Simulation summary

CH2CHO/Mo(110) was studied in RPBE//rev-vdW-DF2 (remark: the same calculation in rev-vdW-DF2 missed its lab check), where its ΔEf (vs. CH4(g), H2O(g), H2(g)) equals 1.81 eV.
Si3Ge (P-4m2) with B on 1.56% of the Ge sites (1.9×10²⁰ cm⁻³) (ordered alloy, periodic array of neutral dopants, at the undoped r2SCAN lattice, no spin-orbit coupling) was studied in DFT (r2SCAN) (remark: the same calculation in HSE06 missed its lab check), where its hole effective mass from the plasma frequency equals 0.318 mₑ and its unscreened plasma energy ħω_p equals 0.904 eV.